## B2 RuSi, titanium replacing silicon, 1 in 16
GGA-PBEsol results
energy of substitution: -0.56 eV